AuTaW2 (space group P4/nmm) by DFT-r2SCAN -> net magnetic moment 0.00 μB/atom
Sr2Ru3O10 (space group P1), (102) surface by DFT-r2SCAN (remark: may be polar) -> surface energy 0.63 J/m2
gallia (Ga2O3) (space group P6_3/mmc), (10-12) slab by DFT-r2SCAN -> surface energy 1.37 J/m2
AgGaTeSe (space group I212121) by r2SCAN+rVV10 -> binding energy of a hydrogen-like donor 9.6 meV, orbital radius of a hydrogen-like donor 65.4 Å, static permittivity that screens a point charge 11.4
CoLi3O8Sn2 (space group P-1) by DFT-r2SCAN -> largest atomic moment 1.31 μB, magnetisation 0.00 T, lead of parallel spins over the best other order -4 meV per magnetic atom
Cs2MgO4Ti (space group Pca2_1) by DFT-HSE06 -> calculated band gap 5.95 eV
Sc6Rh8Hg3 (space group P4/mmm) by DFT-r2SCAN -> formation energy -0.78 eV/atom
NaPt4Si2 (space group I4/mcm) by a learned potential, on a structure that the potential relaxed and DFT didn't -> volume by a learned potential, on a structure that it relaxed and DFT didn't 16.02 Å³ per atom, formation energy by a learned potential, on a structure that it relaxed and DFT didn't -0.446 eV per atom, energy above rivals by a learned potential, on a structure that it relaxed and DFT didn't 153 meV per atom